Calculated properties

With r²SCAN+rVV10 with HSE06 band edges, we obtain for H at an interstitial site (H_i) in ordered In0.875Al0.125P (No. 216) (at the allowed chemical potentials that minimize its formation energy) a formation energy E_f of the defect with charge +1 for a Fermi level at the top of the valence band of 0.82 eV and a formation energy E_f of the defect with charge -1 for a Fermi level at the top of the valence band of 3.09 eV.